compound, symmetry, system, theory, cohesive energy [eV per atom], lab value
scheelite-type CaMoO4, I41/a, -, DFT-r2SCAN, 5.93, -
Hg2Pt, P4/mmm, -, DFT-r2SCAN, 2.31, -
double hexagonal close-packed lanthanum, -, -, DFT-r2SCAN, 3.93, cohesive energy = 4.49 eV per atom
cesium hydroxide, Cmc21, -, DFT-r2SCAN, 3.36, -
AlNi2Ta, Fm-3m, r²SCAN-relaxed geometry, RPA, 5.36, -
β-lithium aluminide, Fd-3m, -, r²SCAN+rVV10, 2.87, -
NaP2S6Yb, P-1, -, DFT-r2SCAN, 3.73, -
cubic Laves phase Zn2Zr, -, -, DFT-r2SCAN, 3.25, -